{"compound": "AlGaSe2Te monolayer (α-In2Se3 type, Se-Al-Te-Ga-Se bottom to top)", "system": "relaxed from a polar seed structure with metal-anion tetrahedra below and octahedra above", "method": "PBEsol", "remark": "not checked against measurements; rough, as the gap is nearly or fully closed; the polar form is unstable; another form is lower than the polar one; a negative gap means that bands overlap", "computed energy band gap [eV]": -0.24}